Calculated properties

NiMoSi [F-43m] by r2SCAN -> magnetization M 0.62 μB per atom
Al2Sn [Immm], at 4 GPa by LDA -> calculated energy band gap 0.00 eV
Al2YLaO6 [R32] by PBEsol -> V/N 10.5 Å³ per atom
MgPbSeTe [P3m1], at 4.5 GPa by LDA -> electron band mass 0.34 m_0
ZnO, atomically thin sheet by LDA -> ionization energy 4.96 eV
NbTa2HfC4 [I4/mmm] by PET-MAD-S 1.6 (machine-learned potential) -> V/N 11.4 Å³ per atom
NiCoGeSi [Pmm2], -1% biaxial strain in the (100) plane by PBEsol -> average vF 3.143 10⁵ m/s, energy difference ΔE with respect to the unstrained lattice 1.533 meV/atom, mean biaxial stress (tension positive) -1.778 GPa
NbV2TiO8 [Pmmm] by r2SCAN -> density of states within about 0.4 eV of the Fermi energy 0.360 states/eV per atom, spin polarization ratio near the Fermi energy 86.69 %, maximum atom-resolved spin moment 1.466 μ_B
WS2, atomically thin sheet by PBE -> ionization energy 5.69 eV
In2O3 [P3121], -0.5% biaxial strain in the (11-20) plane by r²SCAN+rVV10 (remark: doubtful) -> hole effective mass (harmonic mean over directions) 1.969 m_0
InCuCs2Cl6 [P-3m1] by PBEsol (remark: doubtful) -> softest optical mode frequency at q = 0 (negative if unstable) -28.03 1/cm
HfMgCaGe2 [Cmmm], -2% biaxial strain in the (001) plane by r2SCAN -> density of states within about 0.2 eV of the Fermi energy 0.232 states/eV per atom
Ni2Pd2SiGe3 [Pm], +3% biaxial strain in the (001) plane by PBEsol -> density of states within about 0.2 eV of the Fermi energy 0.277 states/eV per atom, energy difference ΔE with respect to the unstrained lattice 15.22 meV/atom, mean biaxial stress (tension positive) 5.469 GPa
Al6PAs5 [P3m1] by PET-OMAD-S (machine-learned potential) -> softest optical mode frequency at q = 0 (negative if unstable) 44.07 1/cm
BiInCuZr [P4/nmm], -1% biaxial strain in the (001) plane by PBE (remark: doubtful) -> strain component in the direction normal to (001) 1.174 %
Nb2CN [Pmm2] by PBE (remark: without LO-TO splitting) -> highest phonon wavenumber at q = 0 (without LO–TO splitting) 600 1/cm
Ti4Si3Ge [P2/m] by r2SCAN -> density of states within about 0.2 eV of the Fermi energy 0.493 states/eV per atom
SnHfPb2O6 [I4mm] by HSE03 (remark: doubtful: it includes the strain energy of another functional's geometry) -> ΔE relative to the Pmm2 configuration -9.236 meV/atom
AlLiO2 [R-3m] by PBEsol (remark: without LO-TO splitting) -> highest phonon wavenumber at q = 0 (without LO–TO splitting) 842 1/cm
α-PbO2-type TiO2 by PBEsol -> softest optical mode frequency at q = 0 (negative if unstable) 147.0 1/cm, mean electronic dielectric constant ε∞ 7.511, orientationally averaged refractive index in the long-wavelength limit 2.741 [lab value: TiO2 (anatase, I41/amd): refractive index = 2.49; TiO2 (rutile, P42/mnm): electronic permittivity = 7.3 (square of refractive index)]
Ta2V3CN4 [Amm2] by PBE -> density of states within about 0.2 eV of the Fermi energy 0.402 states/eV per atom
AgZrTeSe [R3m] by PET-OMAD-S (machine-learned potential) -> elastic stiffness constant C11 94.04 GPa, elastic stiffness constant C12 41.41 GPa, elastic stiffness constant C13 54.28 GPa, elastic stiffness constant C33 87.53 GPa, elastic stiffness constant C44 0.85 GPa
Bi3AuHf2Gd3 [P63/mcm] by PBE+U -> formation energy -0.52 eV/atom
TiZrBa2O6 [P4/mmm], -4.5% biaxial strain in the (001) plane by PBE (remark: doubtful) -> energy difference ΔE with respect to the unstrained lattice 67.18 meV/atom